orthorhombic TaRuNiCu (Pmmm), with the lattice vectors of TaRuPtCu by r²SCAN -> magnetization M 0.00 μ_B/atom